Calculated properties

SiH2OCH(CH3)2(ads) → SiHOCH(CH3)2(ads) + H(ads) on C54-TiSi2(131) (Si/Ti termination, a < b < c) was studied in rev-vdW-DF2, where its Si–H distance in the transition state, breaking bond equals 3.06 Å, its imaginary frequency of the transition state (magnitude, rigid slab) equals 365 cm⁻¹, its net atomic Bader charges summed over the adsorbate in the transition state equals -0.73 e and its change in forward activation energy on including zero-point energy equals -0.09 eV.
H transfer to the surface (SiH3Cl* → SiH2Cl* + H*) on the Si-terminated TaSi2(10-12) slab with a preadsorbed F layer of 15.7 atoms nm⁻² (supercell area of 1.53 nm²) was studied in rev-vdW-DF2 (remark: the layer has a lower arrangement that the search missed; the surface itself rearranges; counts from the reactant's rearranged layer; the top may be too high, as its layer is in a higher form than the reactant's; the search may have missed a lower arrangement of the layer; may include a further rebuilding of the surface; the saddle is mainly another motion than the bond's breaking), where its Si–H distance in the transition state, breaking bond equals 1.58 Å, its imaginary frequency of the transition state (magnitude, rigid slab) equals 53 cm⁻¹, its net atomic Bader charges summed over the adsorbate in the transition state equals 0.05 e and its change in forward activation energy on including zero-point energy equals -0.01 eV.